DFT results

C15H17Cl2NO2 [P-1, no. 2] was studied in r²SCAN+rVV10 shifted to the HSE06 gap, where its RI at 589 nm (close to the ab-plane normal) equals 1.56, its refractive index at 589 nm in a direction 32° from the b axis equals 1.80 and its refractive index at 589 nm for light polarized at 18° to a equals 1.81.

Within r²SCAN shifted to the HSE06 gap with spin–orbit coupling, Bi2CuSbS5 [Cmc21, no. 36] is found to have a refractive index for 589 nm light polarised parallel to the a-axis of 4.54, a refractive index along the b axis at 589 nm of 4.24 and a n (E ∥ c, λ = 589 nm) of 4.04.

Within r²SCAN+rVV10 shifted to the HSE06 gap, C13H13ClFNO6 [P21] is found to have a refractive index along the b axis at 589 nm of 1.57, a refractive index at 589 nm for light polarized at 33° to a of 1.74 and a n(589 nm) at 11° from c of 1.78.

TlZnGaO4 [R3m] was studied in r²SCAN shifted to the HSE06 gap, where its n⊥c (λ = 589 nm) equals 2.28 and its n (E ∥ c, λ = 589 nm) equals 2.24.

Cs2Bi(CO3)2 [C2/m, no. 12] was studied in r²SCAN shifted to the HSE06 gap, where its refractive index at 589 nm for light polarized at 22° to a equals 1.71, its n(589 nm) at 47° from c equals 1.80 and its refractive index along the b axis at 589 nm equals 2.76.

Within r²SCAN+rVV10 shifted to the HSE06 gap, FrAuS2 [Cmcm, no. 63] is found to have a refractive index for 589 nm light polarised parallel to the a-axis of 1.79, a refractive index along the b axis at 589 nm of 2.32 and a n (E ∥ c, λ = 589 nm) of 2.77.

Nd2GeB2O8 [Pbcn, no. 60] was studied in r²SCAN shifted to the HSE06 gap, where its refractive index for 589 nm light polarised parallel to the a-axis equals 1.89, its refractive index along the b axis at 589 nm equals 1.84 and its n (E ∥ c, λ = 589 nm) equals 1.84.

Cs2FeTiS4 [Fddd, no. 70] was studied in r²SCAN+rVV10 shifted to the HSE06 gap, where its refractive index for 589 nm light polarised parallel to the a-axis equals 2.94, its refractive index along the b axis at 589 nm equals 2.04 and its n (E ∥ c, λ = 589 nm) equals 2.00.

NiVO3 [P-1, no. 2] was studied in r²SCAN+U shifted to the HSE06 gap, where its n(589 nm) at 50° from c equals 2.37, its refractive index at 589 nm in a direction 18° from the b axis equals 2.39 and its refractive index at 589 nm for light polarized at 25° to a equals 2.63.

monoclinic Cu2GeS3 was studied in r²SCAN shifted to the HSE06 gap, where its refractive index at 589 nm for light polarized almost perpendicular to the bc plane equals 3.25, its n(589 nm) at 8° from c equals 3.63 and its refractive index along the b axis at 589 nm equals 3.57.

CsBa2Br5 [P21/c, no. 14] was studied in r²SCAN+rVV10 shifted to the HSE06 gap, where its RI at 589 nm (close to the ab-plane normal) equals 1.83, its refractive index along the b axis at 589 nm equals 1.83 and its refractive index at 589 nm for light polarized at 9° to a equals 1.84.

Within r²SCAN shifted to the HSE06 gap, BaLa2Sc2O7 [P42/mnm, no. 136] is found to have a n⊥c (λ = 589 nm) of 2.06 and a n (E ∥ c, λ = 589 nm) of 2.07.

RbClO2 [Cmcm, no. 63] was studied in r²SCAN shifted to the HSE06 gap, where its refractive index for 589 nm light polarised parallel to the a-axis equals 1.79, its refractive index along the b axis at 589 nm equals 1.59 and its n (E ∥ c, λ = 589 nm) equals 1.50.

Na4UO5 [I4/m, no. 87] was studied in r²SCAN shifted to the HSE06 gap with spin–orbit coupling, where its n⊥c (λ = 589 nm) equals 1.87 and its n (E ∥ c, λ = 589 nm) equals 1.80.

Within r²SCAN shifted to the HSE06 gap, Sr2AmTaO6 [P21/c] is found to have a RI at 589 nm (close to the ab-plane normal) of 2.01, a refractive index at 589 nm for light polarized at 3° to a of 2.02 and a refractive index along the b axis at 589 nm of 2.03.

Within r²SCAN+rVV10 shifted to the HSE06 gap, FrLuMnSe3 [Cmcm, no. 63] is found to have a refractive index for 589 nm light polarised parallel to the a-axis of 2.47, a refractive index along the b axis at 589 nm of 2.28 and a n (E ∥ c, λ = 589 nm) of 2.51.

SrRuO4F [C2/m, no. 12] was studied in r²SCAN shifted to the HSE06 gap, where its refractive index along the b axis at 589 nm equals 1.91, its refractive index at 589 nm for light polarized at 35° to a equals 1.97 and its n(589 nm) at 44° from c equals 2.19.

C11H14O8 [P21, no. 4] was studied in r²SCAN+rVV10 shifted to the HSE06 gap, where its n(589 nm) at 39° from c equals 1.52, its refractive index at 589 nm for light polarized at 29° to a equals 1.55 and its refractive index along the b axis at 589 nm equals 1.61.

VF3·2H2O [P21/c, no. 14] was studied in r²SCAN+U+rVV10 shifted to the HSE06 gap, where its refractive index at 589 nm for light polarized at 30° to a equals 1.49, its refractive index along the b axis at 589 nm equals 1.53 and its n(589 nm) at 12° from c equals 1.54.

Within r²SCAN+rVV10 shifted to the HSE06 gap, RbCeSe2 [P63/mmc] is found to have a n⊥c (λ = 589 nm) of 2.16 and a n (E ∥ c, λ = 589 nm) of 2.06.

ZnVF6 [C2/m] was studied in r²SCAN+U shifted to the HSE06 gap, where its refractive index at 589 nm for light polarized at 49° to a equals 1.59, its n(589 nm) at 14° from c equals 1.62 and its refractive index along the b axis at 589 nm equals 1.62.

Ca2YPaSb4 [P2/m, no. 10] was studied in r²SCAN+rVV10 shifted to the HSE06 gap, where its refractive index at 589 nm for light polarized almost perpendicular to the bc plane equals 3.26, its refractive index along the b axis at 589 nm equals 3.53 and its n(589 nm) at 7° from c equals 3.37.

LaCuBr4 [C2/c] was studied in r²SCAN+rVV10 shifted to the HSE06 gap, where its refractive index at 589 nm for light polarized almost perpendicular to the bc plane equals 1.99, its n(589 nm) at 5° from c equals 2.05 and its refractive index along the b axis at 589 nm equals 2.08.

NaZn(OH)3 [P42bc, no. 106] was studied in r²SCAN shifted to the HSE06 gap, where its n⊥c (λ = 589 nm) equals 1.59 and its n (E ∥ c, λ = 589 nm) equals 1.58.

Within r²SCAN shifted to the HSE06 gap, NaBa2TcN4 [Pmmn, no. 59] is found to have a refractive index for 589 nm light polarised parallel to the a-axis of 2.46, a refractive index along the b axis at 589 nm of 2.59 and a n (E ∥ c, λ = 589 nm) of 2.48.

Within r²SCAN shifted to the HSE06 gap, Cs2PoOF4 [Cmcm] is found to have a refractive index for 589 nm light polarised parallel to the a-axis of 1.62, a refractive index along the b axis at 589 nm of 1.66 and a n (E ∥ c, λ = 589 nm) of 1.61.

Sr7V4Te12O41 [P-1, no. 2] was studied in r²SCAN shifted to the HSE06 gap, where its refractive index at 589 nm in a direction 36° from the b axis equals 2.01, its refractive index at 589 nm for light polarized at 45° to a equals 2.04 and its n(589 nm) at 8° from c equals 2.11.

Within r²SCAN shifted to the HSE06 gap, LiAcOsH6 [P-6m2] is found to have a n⊥c (λ = 589 nm) of 2.69 and a n (E ∥ c, λ = 589 nm) of 2.59.

Within r²SCAN+rVV10 shifted to the HSE06 gap, NaPmIn2I6 [R3, no. 146] is found to have a n⊥c (λ = 589 nm) of 2.34 and a n (E ∥ c, λ = 589 nm) of 2.25.

Li4Ca3Ge2N6 [C2/m, no. 12] was studied in r²SCAN shifted to the HSE06 gap, where its n(589 nm) at 31° from c equals 2.20, its refractive index at 589 nm for light polarized at 29° to a equals 2.27 and its refractive index along the b axis at 589 nm equals 2.27.

Nd3ScO6 [R-3, no. 148] was studied in r²SCAN shifted to the HSE06 gap, where its n⊥c (λ = 589 nm) equals 2.00 and its n (E ∥ c, λ = 589 nm) equals 1.99.

Within r²SCAN+rVV10 shifted to the HSE06 gap, NaPb2YBr8 [P2/m, no. 10] is found to have a n(589 nm) at 36° from c of 2.08, a refractive index at 589 nm for light polarized at 37° to a of 2.10 and a refractive index along the b axis at 589 nm of 2.10.